{"compound": "NbMoO4", "space_group": "I-4m2", "system": "neutral V_O (next to 2 Mo and 1 Nb), 30-atom supercell, elemental reference states", "method": "SOGGA11", "remark": "doubtful: it includes the strain energy of another functional's geometry", "E_form [eV]": 4.51}